DFT results

Formula; Case; Theory; Remark; Bader charge of the reacting Ti atom at the transition state [e]; Bader charge of the reacting N atom at the transition state [e]; Bader charge of the reacting Mo atom at the transition state [e]; Bader charge of the reacting Br atom at the transition state [e]
bare TiN(100); "reaction MoO2Br2 → MoO2Br* + Br* at a full inhibitor layer of bis(dimethylamino)dimethylsilane (bound by SiMe2(NMe2)2 → SiC4H12N* + C2H6N*; 1.1 per nm²), less one molecule per cell,, 1.78 nm² cell"; r2SCAN+rVV10; its electronic state is in doubt; 1.89; -1.75; 1.67; -0.70